First-principles data

We ran harmonic transition-state theory on optB88-vdW//rev-vdW-DF2 on the Ir(CH2CHCH2)2 + O → Ir(CH2CHCH2)(CH2CHCH) + OH reaction with all species adsorbed on Ir(111) (remark: the same calculation in rev-vdW-DF2 missed its lab check on barriers) and found that its log10 of the forward rate constant in s⁻¹ (200 °C, per site at unit coverages) is 1.6, its log10 of the forward rate constant in s⁻¹ (300 °C, per site at unit coverages) is 3.5, its log10 of the forward rate constant in s⁻¹ (400 °C, per site at unit coverages) is 4.9 and its log10 of the backward rate constant in s⁻¹ (300 °C, per site at unit coverages) is 3.1. When the reaction Ru(CH3)Cp(CO)2* + O* → Ru(cyclo[CCHCHCHCH])(CH3)(CO)2* + OH* on Ru(0001) precovered with 10.1 O per nm² (1.59 nm² of surface per periodic cell) is calculated with harmonic transition-state theory on r2SCAN+rVV10//rev-vdW-DF2 (remark: the same calculation in rev-vdW-DF2 missed its lab check on clean surfaces' barriers; may be too fast, as any rise to the separated fragments isn't counted), the log10 of the forward rate constant in s⁻¹ (200 °C, per site at unit coverages) is -1.4, the log10 of the forward rate constant in s⁻¹ (300 °C, per site at unit coverages) is 1.5 and the log10 of the forward rate constant in s⁻¹ (400 °C, per site at unit coverages) is 3.6. We ran harmonic transition-state theory on r2SCAN+rVV10//rev-vdW-DF2 on the reaction CH2CH(O)CCH* → CHCCH(CH)O* + H* on Rh(100) (remark: the same calculation in rev-vdW-DF2 missed its lab check on barriers) and found that its log10 of the forward rate constant in s⁻¹ (200 °C) is 9.4, its log10 of the forward rate constant in s⁻¹ (300 °C) is 10.1, its log10 of the forward rate constant in s⁻¹ (400 °C) is 10.6 and its log10 of the backward rate constant in s⁻¹ (300 °C, per site at unit coverages) is 8.1.